HSE06 + transition-state theory with a kT/h prefactor run on unsaturated bond on a Si atom bonded to three O atoms, close to the interface of SiO2 on Si0.5Ge0.5(001) strained to match Si, 3.6 Å into the amorphous SiO2 from interface 2, total charge 0, reaction: Si-H + HF → Si-F + H2 (remark: one path at one site in one model; the reactants have a lower arrangement; not checked against measurements) finished: log10 of the ZPE-corrected forward rate constant in s⁻¹ at 125 °C = -0.4, log10 of the ZPE-corrected forward rate constant in s⁻¹ at 400 °C = 5.3
r2SCAN + transition-state theory with a kT/h prefactor run on O_2Ge≡Si• center near the SiO2/Ge(001) interface, 1.1 Å into the amorphous SiO2 from interface 2, total charge 0, reaction: Si• + HCl → Si-Cl + H (remark: one path at one site in one model; not checked against measurements) finished: log10 of the ZPE-corrected forward rate constant in s⁻¹ at 125 °C = 9.0, log10 of the ZPE-corrected forward rate constant in s⁻¹ at 400 °C = 10.8
RPBE + transition-state theory with a kT/h prefactor run on an N dangling bond (backed by two Si and one Al) near the interface of Si3N4 on the polar faces of Al0.25Ga0.75N, 1.2 Å into the amorphous Si3N4 from interface 1, the metal face, (0001), of Al0.25Ga0.75N against Si3N4, total charge 0, reaction: N-H → bare N + H on a nearby anion (remark: one path at one site in one model; not checked against measurements) finished: log10 of the ZPE-corrected forward rate constant in s⁻¹ at 125 °C = 8.2, log10 of the ZPE-corrected forward rate constant in s⁻¹ at 400 °C = 10.4, zero-point-corrected log10 of the reverse reaction rate in s⁻¹ at 125 °C = 7.2, zero-point-corrected log10 of the reverse reaction rate in s⁻¹ at 400 °C = 9.7
HISS + transition-state theory with a kT/h prefactor run on C dangling bond back-bonded to three Si atoms near the Al2O3/4H-SiC(0001) interface, 0.9 Å into the 4H-SiC from interface 2, the C face, (000-1), of 4H-SiC against Al2O3, total charge 0, reaction: C-H → bare C + H in a nearby bond (remark: one path at one site in one model; may include a change elsewhere in the stack; the same calculation in HSE06 missed its lab check) finished: log10 of the ZPE-corrected forward rate constant in s⁻¹ at 125 °C = -28.2, log10 of the ZPE-corrected forward rate constant in s⁻¹ at 400 °C = -11.2, zero-point-corrected log10 of the reverse reaction rate in s⁻¹ at 125 °C = 3.0, zero-point-corrected log10 of the reverse reaction rate in s⁻¹ at 400 °C = 7.3
r2SCAN + transition-state theory with a kT/h prefactor run on •Si≡Si3 defect near the Al2O3/Si(001) interface, 0.5 Å into the Si from interface 2, the lower (001) face of Si against Al2O3, total charge -1, reaction: Si-H + H in a bond of the channel → bare Si + H2 (remark: one path at one site in one model; the bonds that change differ from those named; the same calculation in HSE06 missed its lab check) finished: log10 of the ZPE-corrected forward rate constant in s⁻¹ at 125 °C = 1.4, log10 of the ZPE-corrected forward rate constant in s⁻¹ at 400 °C = 6.3, zero-point-corrected log10 of the reverse reaction rate in s⁻¹ at 125 °C = 0.7, zero-point-corrected log10 of the reverse reaction rate in s⁻¹ at 400 °C = 5.9
r2SCAN+rVV10 + transition-state theory with a kT/h prefactor run on a Ge dangling bond (backed by three Ge) near the interface of GeO2 on Ge(001), 1.5 Å into the Ge from interface 2, total charge 0, reaction: Ge-H + H2O → Ge-OH + H2 (remark: one path at one site in one model; not checked against measurements) finished: log10 of the ZPE-corrected forward rate constant in s⁻¹ at 125 °C = -8.3, log10 of the ZPE-corrected forward rate constant in s⁻¹ at 400 °C = 0.6
LC-ωPBE + transition-state theory with a kT/h prefactor run on a Si dangling bond (backed by three O) near the interface of nitrided SiO2 on Si0.75Ge0.25(110) strained to Si, 6.1 Å into the amorphous SiO2 from interface 1, total charge 0, reaction: Si• + HF → Si-F + H (remark: one path at one site in one model; the released atom ends up bonded, not free; the reactants have a lower arrangement; not checked against measurements) finished: log10 of the ZPE-corrected forward rate constant in s⁻¹ at 125 °C = 3.0, log10 of the ZPE-corrected forward rate constant in s⁻¹ at 400 °C = 7.3
RPBE + transition-state theory with a kT/h prefactor run on N dangling bond (back-bonded to two Si) near the SiO2/Si3N4 interface, 6.6 Å into the amorphous Si3N4 from interface 2, total charge 0, reaction: N-H → bare N + H on a nearby anion (remark: one path at one site in one model; not checked against measurements) finished: log10 of the ZPE-corrected forward rate constant in s⁻¹ at 125 °C = -3.8, log10 of the ZPE-corrected forward rate constant in s⁻¹ at 400 °C = 3.3
HSE06 + transition-state theory with a kT/h prefactor run on a Si dangling bond (backed by two Ge and one O) near the interface of HfO2/SiO2 on Si0.75Ge0.25(001) strained to Si, 0.4 Å into the Si0.75Ge0.25 from interface 4, the lower (001) face of Si0.75Ge0.25 against SiO2, total charge 0, reaction: Si-H + H2S → Si-SH + H2 (remark: one path at one site in one model; more than one step, with one saddle converged; not checked against measurements) finished: log10 of the ZPE-corrected forward rate constant in s⁻¹ at 125 °C = -6.1, log10 of the ZPE-corrected forward rate constant in s⁻¹ at 400 °C = 1.9
HISS + transition-state theory with a kT/h prefactor run on unsaturated Ge bond with Ge_2Si back-bonds near the SiO2/Si0.25Ge0.75(001) interface, Si0.25Ge0.75 being strain-free, 0.5 Å into the Si0.25Ge0.75 from interface 2, total charge 0, reaction: Ge-H + H2O → Ge-OH + H2 (remark: one path at one site in one model; not checked against measurements) finished: log10 of the ZPE-corrected forward rate constant in s⁻¹ at 125 °C = -12.8, log10 of the ZPE-corrected forward rate constant in s⁻¹ at 400 °C = -2.1
r2SCAN+rVV10 + transition-state theory with a kT/h prefactor run on near-interface C dangling bond (top-layer C_Si, three C–C back bonds) in model 4 of polar-face 4H-SiC/SiO2, 0.9 Å into the 4H-SiC from interface 1, the Si face, (0001), of 4H-SiC against SiO2, total charge 0, reaction: C-H + NH3 → C-NH2 + H2 (remark: one path at one site in one model; the bonds that change differ from those named; not checked against measurements) finished: log10 of the ZPE-corrected forward rate constant in s⁻¹ at 125 °C = -31.1, log10 of the ZPE-corrected forward rate constant in s⁻¹ at 400 °C = -12.9, zero-point-corrected log10 of the reverse reaction rate in s⁻¹ at 125 °C = -23.5, zero-point-corrected log10 of the reverse reaction rate in s⁻¹ at 400 °C = -8.4
r2SCAN+rVV10 + transition-state theory with a kT/h prefactor run on regular Hf-O bond near the interface of amorphous-SiO2-supported orthorhombic HfO2(100), 0.6 Å into the orthorhombic HfO2 from interface 1, total charge 0, reaction: Hf-O + HF → Hf-F + H-O (remark: one path at one site in one model; not checked against measurements) finished: log10 of the ZPE-corrected forward rate constant in s⁻¹ at 125 °C = 7.2, log10 of the ZPE-corrected forward rate constant in s⁻¹ at 400 °C = 9.8, zero-point-corrected log10 of the reverse reaction rate in s⁻¹ at 125 °C = 6.9, zero-point-corrected log10 of the reverse reaction rate in s⁻¹ at 400 °C = 9.6